Crystal	Space group	Case	Method	Result
monoclinic AlScTa$_2$O$_8$	P2	-	PBEsol	average distance from the Al site to its 6 nearest neighbors 1.944 Å
cubic Lu$_4$PdCd	F$\bar{4}$3m	-	PBEsol	near-Fermi-level density of states (DOS, window half-width ≈ 0.4 eV) 0.881 states/eV per atom
full-Heusler Li$_2$NaSb	Fm$\bar{3}$m	-	LDA	calculated VBM–CBM gap 0.65 eV
trigonal ordered In$_{0.75}$Ga$_{0.25}$Te$_{0.25}$Se$_{0.75}$	P3m1	uniaxially strained by +2% along [0001], zero transverse strain	PBEsol+D3(BJ)	calculated direct gap E$_g$,dir 0.360 eV